First-principles data

| formula | symmetry | case | method | result |
|---|---|---|---|---|
| tetragonal LaYCu2Sb4 | P4mm, no. 99 | +2.4% equibiaxial strain in (110) | r2SCAN+rVV10 | volume 24 Å³/atom |
| rhombohedral RuNi | R-3m, no. 166 | - | PBE+SOC | density of states within about 0.2 eV of the Fermi level 1.398 states/eV per atom; mean Fermi velocity 3.484 10⁵ m/s |